## bilayer of H-WSeTe (Se-W-Te from the bottom) in AbA BcB stacking, stacking written from the bottom layer up, anion sites capitalized
rev-vdW-DF2 with spin-orbit coupling results
remark: not checked against measurements
absolute K-point VBM position (referenced to the vacuum above): -4.079 eV
layer-projected weight of the valence band maximum (VBM) on layer 1 from the bottom: 100 %
layer-projected weight of the valence band maximum (VBM) on layer 2 from the bottom: 0.00 %
E<sub>CBM</sub>(0.58 Γ→K) − E<sub>vac</sub> (top side): -3.483 eV
layer-resolved CBM weight (layer 1, numbered bottom to top): 11 %
layer-resolved CBM weight (layer 2, numbered bottom to top): 89 %